Calculated properties

tetragonal SrPd₄Pb₂ (space group I4/mcm, No. 140) by r2SCAN meta-GGA → formation enthalpy -0.49 eV/atom
hexagonal BaRhAs (space group P6₃/mmc, No. 194) by r2SCAN+rVV10 → formation enthalpy -0.89 eV/atom